## gaseous AlH2(acac), 10 Pa in 100 Pa of N2, acac: acetylacetonate
unimolecular rate theory on PBE0-D3(BJ) results
remark: the same calculation in ωB97M-V missed its lab check on main-group rates
log10 of the total one-step unimolecular decomposition rate in s⁻¹ (100 °C): -13.8
log10 of the total one-step unimolecular decomposition rate in s⁻¹ (200 °C): -8.2
log10 of the total one-step unimolecular decomposition rate in s⁻¹ (300 °C): -4.5
log10 of the total one-step unimolecular decomposition rate in s⁻¹ (400 °C): -1.9
temperature at which the total one-step unimolecular decomposition rate reaches 0.01 s⁻¹: 395 °C

## monoclinic HfO2 [P21/c], Se on O's site, on the O site with 3 Hf neighbours at a mean 2.08 Å, net spin 0 μB at charge +2 and 1 μB at charge +1
DFT (r2SCAN) results
remark: it has rearranged away from the named sites; one charge is never the lowest (negative U); the host also self-traps holes; such energies were too low in their lab check
vertical photoionization energy (hole release from charge +2): 3.72 eV

## N2O on AlN(0001) where each top Al atom carries either NH2 (three in four) or NH3 (one in four), intact molecule, surface coverage 1.00 nm^-2
HSE06-D3//r2SCAN+rVV10 results
remark: not checked against measurements; the slab has an unscreened polarization field
adsorption energy (negative if bound): -0.20 eV

## CH3C* dissociation to CH2C* + H* at the (211) surface of iridium
r2SCAN+rVV10//rev-vdW-DF2 results
remark: not checked against measurements
reaction energy (each species adsorbed separately): -0.29 eV

## amorphous MoO3, OH coverage 4.1 nm⁻² (native MoOx model), RuO4 adsorbed, 1.46 nm² periodic slab, gas held at 10 Pa
transition-state theory on rev-vdW-DF2//r2SCAN+rVV10 results
remark: not checked against measurements; one patch of a glass that a learned potential made
log10 of the equilibrium fractional coverage by the intact molecule, ignoring reactions (250 °C): -9.0

## MIM structure with a monoclinic HfO2(010) dielectric, TiN(001) electrodes and 3.7 × 10¹⁴ cm⁻² of excess O, added O atom (bonded to 5 Ti at 2.05 to 2.29 Å; 2.3 Å into the electrode from the electrode's outer plane) at interstitial O (2.3 Å into the electrode from the electrode's outer plane) in a stack
r2SCAN ΔSCF results
remark: atoms' shifts narrowly missed their lab check; one small model of the interface; includes a wider rearrangement of the stack; atoms move off their sites; the shift's zero is unsure by a few tenths of an eV; includes this model's interface dipole
core-level O 1s binding-energy shift (relative to the mean line 3 to 5.5 Å from the metal in the monoclinic HfO2(010) without the defect): -0.20 eV

## oxygen interstitial in a-InGaZnO4, mean over 3 sites with 2 Ga + 1 Zn around the defect's anion, Fermi level at the conduction band minimum, against ½O2
hybrid DFT (HSE06) results
remark: a learned potential made the glass; not checked against measurements, and a related check on crystals missed
formation energy (charge -2): -0.95 eV

## third transition state in the aqueous cleavage of the Si-N bond of Si(NH2)2(OH)-NHSiH3 (a cluster model of silicon nitride) by acid hydrolysis with H3O⁺, 3 further explicit waters, etchant at 1 mol/L, associative path; at this point: Si-O forms
ωB97M-V/SMD//B3LYP-D4 results
Si-N Wiberg bond order (bond to the leaving group): 0.71
intrinsic atomic orbital charge on the central Si: 1.77 e
intrinsic atomic orbital charge on the leaving N: -1.20 e
Si-O Wiberg bond order (forming bond): 0.17

## MoO2(HCl)(NH)Cl on Mo/N-terminated β-Mo2N(001)
rev-vdW-DF2 results
remark: some starts fell apart, so it may be short-lived
net Bader charge on the adsorbate: -1.73 e
work function change on adsorption (one adsorbate per 1.08 nm²): 0.23 eV
highest harmonic wavenumber of the adsorbate: 3403 cm-1

## the second transition state in the aqueous cleavage of the Si-N bond of Si(NH2)3-NHSi(OH)3 (a cluster model of silicon nitride) by water (helped by H3PO4), 3 further explicit waters, etchant at 1 mol/L, associative path; at this point: 2 H transfers
B3LYP-D4/C-PCM results
Si-N distance (bond to the leaving group): 1.739 Å
magnitude of the imaginary frequency: 865 cm-1

## alpha-quartz SiO2, Al-C pair (Al_Si–C_Si), charge 0, spin 1/2, about C1 symmetry, nucleus: O with 2 Si at 1.61 to 1.62 Å, 2.53 Å from the atom with the most spin
r2SCAN on HSE06 geometries results
quadrupole coupling eQVzz/h of ¹⁷O: -4.66 MHz
net spin on the atom (in its Voronoi cell): 0.056 electrons

## (2×1)-reconstructed silicon (100) surface with one hydrogen atom bonded to each dimer atom, one impact of a neutral 25 eV Ar atom, incident along the normal, aimed at a point 0.1 Å from the middle of the widest gap between the top atoms, on a line that passes 1.91 Å from Si 1.2 Å below the top and 0.15 Å from Si 2.5 Å below the top, slab at 0 K, depths below the host's highest atom, negative above it
r2SCAN molecular dynamics results
remark: one trajectory, not a mean
distance from the projectile to its nearest atom (at 1.2 fs): 3.03 Å
distance from the projectile to its nearest atom (at 7.1 fs): 2.81 Å
distance from the projectile to its nearest atom (at 13 fs): 2.74 Å
distance from the projectile to its nearest atom (at 19 fs): 2.80 Å
distance from the projectile to its nearest atom (at 25.1 fs): 2.39 Å
distance from the projectile to its nearest atom (at 31.6 fs): 2.02 Å

## thermal ALD of Al3Ti on Al-terminated Al3Ti(110) from Ti(N(CH3)2)4, then Al(CH3)2Cl, then H2, doses: 10 Pa for 2 s then 100 Pa for 10 s then 100 Pa for 10 s, with 5 s purges
a mean-field microkinetic model on rev-vdW-DF2 (worse than guessing on published processes) results
remark: this model missed its lab check; the model has no sink for the precursor's carbon, so any that stays limits growth; saturation is unsure, as dense layers rebuild the surface; no growth of Al3Ti, with solid TiN favoured; that may be false, as this functional puts deposition too far uphill; not yet steady
net Al growth per cycle (200 °C): -0.015 atoms/nm²
net Ti growth per cycle (200 °C): -0.0066 atoms/nm²

## In-Ga-Zn oxide (amorphous, 1:1:4 metal atomic ratio), O atom (bonded to 2 Ga and 1 Zn; 2.81 Å from the defect) at interstitial H (charge -1; as H on metal; nearest metals Ga at 1.5 Å, In at 2.3 Å, Zn at 2.5 Å, Zn at 2.5 Å and Zn at 3.1 Å)
LAK on r2SCAN geometries results
remark: such values missed their lab check; a learned potential made the glass; usually not the lowest form at this charge; includes a lasting rearrangement of the glass
quadrupole coupling C_Q of ¹⁷O: 4.68 MHz

## gaseous GeH(OH)3, name: trihydroxygermane
binary-encounter-Bethe (BEB) theory on Hartree-Fock orbitals with an ωB97M-V threshold results
remark: not checked against measurements
total electron-impact ionization cross section at 100 eV: 8.13 Å²
total electron-impact ionization cross section at 200 eV: 6.90 Å²
total electron-impact ionization cross section at 500 eV: 4.26 Å²
total electron-impact ionization cross section at 1000 eV: 2.64 Å²

## aqueous cleavage of the Zn-O bond of Zn(OH)(H2O)2-OIn(OH)2(H2O) (a cluster model of an oxide of In, Ga, Zn or Sn, such as IGZO or ITO) by HF with H3O⁺, explicit solvation by 3 extra waters, 1 molar etchant in preassociated form, bond from metal to entering group formed first
B3LYP-D4/C-PCM results
remark: this method missed its lab check; the metal has fewer neighbors than in many solids, so may react far more easily than its film; the metal may hold too few waters; ωB97M-V's barriers on metals are below measured ones; forms with a further bridge, which can be much lower, were left out
Gibbs energy rise at 25 °C (between the two points that set ωB97M-V's barrier): 40.7 kJ/mol

## gaseous WO(SiH3)Cl3
ωB97X-D3(BJ) results
dipole moment: 0.80 D

## the reaction CH3CCH* → CH3CC* + H* on Al/Co-terminated CoAl(110)
RPBE//rev-vdW-DF2 results
remark: not checked against measurements
reaction energy (each species adsorbed separately): 0.07 eV

## Au [Fm-3m, #225], interstitial boron at an intrinsic stacking fault on the (111) plane
r2SCAN (VASP) results
remark: not checked against measurements
segregation energy (on the lowest site in the fault, negative if bound): -0.346 eV

## silver cluster (n = 3) on a graphene support, lowest-energy isomer identified, without surface reaction
rev-vdW-DF2 results
remark: the same calculation in r2SCAN+rVV10 missed its lab check; a cluster changed between flat and heaped in this method
binding energy per atom against isolated adatoms (positive if bound): 0.93 eV
energy to detach one atom as an isolated adatom: 0.98 eV
energy per atom relative to the bulk metal: 1.66 eV
binding energy per atom against free atoms (positive if bound): 1.11 eV

## amorphous In-Ga oxide (In:Ga = 3:1), In atom (neighbours O at 2.04, 2.10, 2.16, 2.22 and 2.34 Å; nearest metal Ga at 3.16 Å; 2.38 Å from the defect) at an O vacancy (charge +1; the missing O was bonded to 3 In and 1 Ga; nearest metals Ga at 1.8 Å, In at 2.3 Å, In at 2.4 Å, In at 3.2 Å and In at 3.7 Å)
HSE06 on r2SCAN geometries results
remark: not checked against measurements; a learned potential made the glass; it may ionize in a larger cell; this method's Ga and In couplings were 30 to 70% too small in two measured radicals; the isotropic part lacks core polarization; this form is never the stable one in HSE06
isotropic ¹¹⁵In hyperfine coupling: 307 MHz
principal ¹¹⁵In hyperfine value (smallest in size): 297 MHz
principal ¹¹⁵In hyperfine value (middle in size): 299 MHz
principal ¹¹⁵In hyperfine value (largest in size): 326 MHz

## B2 NiAl, r²SCAN geometry
DFT (PBEsol) results
product ρλ of resistivity and mean free path (constant mean free path): 7.25 ×10⁻¹⁶ Ω m²

## amorphous Al2O3 with 7.2 OH/nm², reaction Mo(cht)(CO)3 → Mo(cht)(CO)2* + CO (Mo(cht)(CO)3 = tricarbonyl(cycloheptatriene)molybdenum) at a full inhibitor layer of bis(dimethylamino)dimethylsilane (bound by SiMe2(NMe2)2 + H* → SiC4H12N* + C2H7N; 1.8 per nm²), 1.11 nm² periodic slab model
HSE06-D3(BJ)//r2SCAN+rVV10 results
remark: not checked against measurements; one patch of a glass that a learned potential made; the slab has a lower form
reaction energy (from the separated reactants to the separated products): 1.69 eV

## non-crystalline Si3N4 with 4.3 surface NH2 and 4.3 surface NH per square nanometer, reaction N-H* + Ru(EtCp)(dmpd) → N-Ru(dmpd)* + EtCpH (Ru(EtCp)(dmpd) = (2,4-dimethylpentadienyl)(ethylcyclopentadienyl)ruthenium) at a full inhibitor layer of butanal (bound by butanal → C4H8O*; 0.9 per nm²), 1.16 nm² periodic slab model
HSE06-D3(BJ)//r2SCAN+rVV10 results
remark: not checked against measurements; its edge-sharing tetrahedra may be unusually reactive; one patch of a glass that a learned potential made; the slab has a lower form
transition-state energy (relative to the separated reactants): 1.17 eV
shift of the transition-state energy by the inhibitor (inhibited less uninhibited surface, each at its best site): -0.03 eV
reaction energy (from the separated reactants to the adsorbed products): 0.54 eV
reaction energy (from the separated reactants to the separated products): 1.90 eV

## dissociative electron ionisation of an isolated SiClBr2I molecule into SiBr2I⁺, atomic chlorine and 2 outgoing electrons
B2GP-PLYP-D3(BJ)//ωB97X-D3(BJ) results
remark: not checked against measurements
thermochemical threshold energy at 0 K: 11.76 eV

## Gd-substituted polar orthorhombic Hf0.5Zr0.5O2 with Gd on 6.25% of cation sites and 1.56% of the O sites vacant to compensate it, ε_biax = 0%, (001) film, one Hf15Zr15Gd2O63 SQS, monodomain, axes: 1 long, 3 along P (P = 0 in fluorite)
DFT (PBEsol) results
remark: not checked against measurements
piezoelectric constant e33: -1.39 C/m²
piezoelectric constant e31: -1.28 C/m²
piezoelectric constant e32: -1.53 C/m²
piezoelectric constant e15: -0.20 C/m²
piezoelectric constant e24: 0.69 C/m²

## fluorite-type CoSi2 [Fm-3m, #225], substitutional Nb on the Co site (Nb_Co)
DFT (r2SCAN) results
remark: not checked against measurements
relaxation volume: 13.0 Å³
slope of the formation energy with tensile biaxial strain in the (001) plane (minimum over orientations): -387 meV/%
slope of the formation energy with tensile biaxial strain in the (001) plane (maximum over orientations): 2 meV/%
slope of the formation energy with tensile strain under uniaxial stress along [100] (minimum over orientations): -121 meV/%
slope of the formation energy with tensile strain under uniaxial stress along [100] (maximum over orientations): 122 meV/%

## SiHCl adsorbed on the Si-terminated Mo3Si(110) surface
RPBE//rev-vdW-DF2 results
remark: the same calculation in rev-vdW-DF2 missed its lab check; some starts fell apart, so it may be short-lived
formation energy (against SiH4(g), HCl(g) and H2(g)): -1.28 eV

## CH3CH(CH3)NCCH3 on Al-terminated θ-CuAl2(001)
r2SCAN+rVV10//rev-vdW-DF2 results
remark: the same calculation in rev-vdW-DF2 missed its lab check
formation energy (against CH4(g), NH3(g) and H2(g)): 3.78 eV

## Ru(10-11): cyclo[CH2CH2CH2CH2CH2CH2]* → cyclo[CH2CH2CH2CH2CH2CH]* + H*
harmonic transition-state theory on rev-vdW-DF2 results
remark: this method missed its lab check on barriers
log10 of the forward rate constant in s⁻¹ (200 °C): 7.9
log10 of the forward rate constant in s⁻¹ (300 °C): 8.7
log10 of the forward rate constant in s⁻¹ (400 °C): 9.3
log10 of the backward rate constant in s⁻¹ (300 °C, per site at unit coverages): 5.4
log10 of the reaction probability per collision from the gas (300 °C): -0.4

## B substituting for Si at the coincidence interface of B20 CoSi(001) with Ta-terminated WC-type TaN(0001), 1 solute per 1.54 nm², 8:21 surface unit cell match, twist angle 0°, TaN strain -0.5% and -1.5%
DFT (PBEsol) results
remark: the same calculation in r2SCAN missed its lab check; an idealized interface, with no sites tried inside the TaN; the interface was relaxed in a higher electronic state; the conductor would break within itself first
Rice-Wang change in the work of separation per solute atom (negative if embrittling) (solute on the CoSi fracture surface): 1.25 eV

## ordered Hf0.5Zr0.5O2 [P2_1, #4], substitutional C on the Zr site (C_Zr), ordered phase of the alloy
r2SCAN with HSE06 band edges results
remark: the carriers may be the host's own; a charge may not be stable; a further charge may be stable
highest stable charge: 4 e
lowest stable charge: -4 e